At the MACE-MPA-0 (machine-learned potential) level, VTiCN (P4/nmm, #129) shows an incompressibility of 209 GPa. At the PBEsol level, MgCd2S2Se (I-4m2, #119) shows a V/N of 25.1 Å^3/atom.